First-principles data

## balanced reaction Ru(CH2CHCHCH2)(CO)3(g) + 4 NH3(g) ⟶ Ru(s) + 7 H2(g) + 3 CO(g) + 4 HCN(g)
RPBE//rev-vdW-DF2 results
remark: this method missed its lab check, putting depositions too far uphill
electronic energy of reaction: 10.17 eV
Gibbs free energy change at 200 °C for gaseous reactants and products each at 1 bar: 2.64 eV
Gibbs free energy change at 300 °C for gaseous reactants and products each at 1 bar: 1.43 eV
Gibbs free energy change at 400 °C for gaseous reactants and products each at 1 bar: 0.21 eV

## reaction 1/2 [RhCl(PF3)2]2(g) → Rh(s) + 2 PF3(g) + 1/2 Cl2(g)
r²SCAN+rVV10//rev-vdW-DF2 results
remark: this method missed its lab check, putting depositions too far uphill
electronic energy of reaction: 2.59 eV
Gibbs free energy change at 200 °C for gaseous reactants and products each at 1 bar: 0.93 eV
Gibbs free energy change at 300 °C for gaseous reactants and products each at 1 bar: 0.62 eV
Gibbs free energy change at 400 °C for gaseous reactants and products each at 1 bar: 0.32 eV

## reaction MoO2F2(g) + H2O(g) → Mo(s) + 3/2 O2(g) + 2 HF(g)
optB88-vdW//rev-vdW-DF2 results
remark: this method missed its lab check, putting depositions too far uphill
electronic energy of reaction: 7.94 eV
Gibbs free energy change at 200 °C for gaseous reactants and products each at 1 bar: 6.96 eV
Gibbs free energy change at 300 °C for gaseous reactants and products each at 1 bar: 6.77 eV
Gibbs free energy change at 400 °C for gaseous reactants and products each at 1 bar: 6.59 eV

## reaction Ir(cod)Cp(g) + 13 HCOOH(g) → Ir(s) + 26 CO(g) + 43/2 H2(g), cod: 1,5-cyclooctadiene
optB88-vdW//rev-vdW-DF2 results
remark: this method missed its lab check, putting depositions too far uphill
electronic energy of reaction: 29.32 eV
Gibbs free energy change at 200 °C for gaseous reactants and products each at 1 bar: 1.28 eV
Gibbs free energy change at 300 °C for gaseous reactants and products each at 1 bar: -3.39 eV
Gibbs free energy change at 400 °C for gaseous reactants and products each at 1 bar: -8.10 eV